[HSE06 hybrid DFT] m-HfO2, lithium atom occupying a hafnium lattice site, charge -2, spin 1/2, about C1 symmetry, nucleus: Hf with 7 O at 2.03 to 2.22 Å, 2.14 Å from the atom with the most spin (remark: this charge is never the stable one; the isotropic part lacks core polarization): ¹⁷⁷Hf principal hyperfine coupling constant (smallest in magnitude) = -20.3 MHz, ¹⁷⁷Hf A-tensor eigenvalue of intermediate magnitude = -20.8 MHz, principal component of A(¹⁷⁷Hf) with the largest absolute value = -23.2 MHz